| Crystal | Case | Theory | Remark | ¹¹⁵In hyperfine tensor average (A_xx + A_yy + A_zz)/3 [MHz] | Smallest-magnitude principal value of the ¹¹⁵In hyperfine tensor [MHz] | Intermediate-magnitude principal value of the ¹¹⁵In hyperfine tensor [MHz] | ¹¹⁵In A-tensor principal value (largest by absolute value) [MHz] |
|---|---|---|---|---|---|---|---|
| amorphous InGaZnO4 of low density (5.53 g/cm³) | In atom (neighbours O at 2.12, 2.15 and 2.17 Å; H at 1.78 Å; nearest metal Ga at 3.34 Å; 1.78 Å from the defect) at an O vacancy with one H 2.6 Å away (charge 0; as H on metal; the missing O was bonded to 4 In; the metals nearest to the vacant site are In at 2.1 Å, In at 2.2 Å, In at 2.6 Å, In at 2.7 Å and Ga at 3.6 Å) | LAK on r2SCAN geometries | not checked against measurements; a learned potential made the glass; the isotropic part lacks core polarization; this form is never the stable one in HSE06 | 635 | 566 | 567 | 773 |
| non-crystalline In–Ga–Zn oxide with [In]:[Ga]:[Zn] = 2:3:1 | In atom (neighbours O at 2.06, 2.13, 2.14, 2.19, 2.26 and 2.53 Å; nearest metal Ga at 3.07 Å; 4.97 Å from the defect) at an O vacancy with one H 4.0 Å away (charge 0; as H on metal; the missing O was bonded to 2 In and 2 Ga; the metals nearest to the vacant site are In at 1.7 Å, Zn at 1.8 Å, Ga at 2.2 Å, Ga at 3.2 Å and Ga at 3.6 Å) | HSE06 on r2SCAN geometries | not checked against measurements; a learned potential made the glass; it may ionize in a larger cell; this method's Ga and In couplings were 30 to 70% too small in two measured radicals; the isotropic part lacks core polarization; this form is never the stable one in HSE06 | 94.0 | 92.0 | 92.0 | 97.0 |
| non-crystalline In–Ga–Zn oxide with [In]:[Ga]:[Zn] = 4:1:1 | In atom (neighbours O at 2.04, 2.06, 2.11, 2.22 and 2.23 Å; nearest metal Ga at 3.09 Å; 3.73 Å from the defect) at an O vacancy with one H 2.9 Å away (charge 0; as H on metal; the missing O was bonded to 3 In and 1 Zn; the metals nearest to the vacant site are In at 2.1 Å, In at 2.2 Å, Zn at 2.3 Å, In at 2.3 Å and In at 3.6 Å) | r2SCAN | not checked against measurements; a learned potential made the glass; it may ionize in a larger cell; this method's Ga and In couplings were 30 to 70% too small in two measured radicals; the isotropic part lacks core polarization; this form is never the stable one in HSE06 | 248 | 242 | 243 | 258 |